Compound  System  Method  Calculated E<sub>g</sub> [eV]
GeO  2D sheet  GLLB-SC  5.1